formula, space group, system, method, remark, result
H at an interstitial site in amorphous In-Ga oxide (In:Ga = 3:1 at. ratio), -, 180-atom sample no. 4, HSE06 (relaxed in HSE06) + transition-state theory with r2SCAN prefactors, "a learned potential made the glass; the activation energy is too high, to judge by measurements", log10 of the defect diffusion coefficient in cm²/s for charge state +1 at 100 °C -15.6; log10 of the defect diffusion coefficient in cm²/s for charge state +1 at 200 °C -12.7; log10 of the defect diffusion coefficient in cm²/s for charge state +1 at 300 °C -10.8; log10 of the defect diffusion coefficient in cm²/s for charge state +1 at 400 °C -9.5
cubic Ag (silver), Fm-3m, Ag-site Mn at the (111) ISF, r2SCAN, -, local magnetic moment on Mn in the site adjacent to the fault plane 4.39 μ_B; μ(Mn) far from the fault 4.38 μ_B